r2SCAN run on Pd3Au13 (space group Amm2) finished: calculated band gap = 0.00 eV
r2SCAN run on Mg16Ag23Zn8 (space group P2), ISPIN = 1 finished: energy of formation = -0.15 eV/atom
r2SCAN+U run on Sr16CoSc7W8O48 (space group P1) finished: volume = 12.9 Å³/atom
r2SCAN+U run on ZnCoSi2O6 (space group C2/c) finished: volume = 11.0 Å³/atom
r2SCAN run on MgSi23 (space group Pm-3n), B interstitial finished: change of the cell's net moment with one B atom added = 0.00 μB
r2SCAN+rVV10 run on Cs3P2 (11-2) surface (space group C2/c) (remark: perhaps lowered by a distortion) finished: surface energy = 0.32 J/m2
r2SCAN run on Tl2ZrTe3 (space group P21/m) finished: bulk modulus = 24 GPa
r2SCAN run on BaGaF5 (space group P212121) finished: density = 5.14 g/cm³, energy above competing phases = -77 meV/atom, cohesive energy = 4.85 eV/atom
r2SCAN run on CeRhCd2 (space group Cmcm) finished: energy of formation = -0.56 eV/atom
r2SCAN run on Ca2Cu2Ge3 (space group Cmcm) finished: net moment = 0.00 μB/atom
r2SCAN run on Y18Cu6ZrSi5S42 (01-12) surface (space group R3) (remark: perhaps lowered by a distortion) finished: surface energy = 0.66 J/m2
HSE06 run on CsPrZnTe3 (space group Cmcm) (remark: 4f levels left out) finished: calculated least direct gap = 2.07 eV, calculated band gap with spin-orbit coupling = 1.79 eV; vs lab value: band gap = 2.12 eV (orthorhombic, approximate)
r2SCAN run on BaZn(CO3)F2 (space group P63/m) finished: depth of the self-trapped hole's level = 2.22 eV, hole self-trapping energy = 1.042 eV
r2SCAN run on W5Al (space group Cmmm) finished: shear modulus = 120 GPa, Young's modulus = 314 GPa
r2SCAN+rVV10 run on Y2Zn3 (space group Cmcm) finished: bulk modulus = 71 GPa
the study of adsorption in HSE06 (starting from r2SCAN's structures) run on Cr8O21 (space group P-1), (012) surface finished: adsorption energy of H by HSE06 = -1.19 eV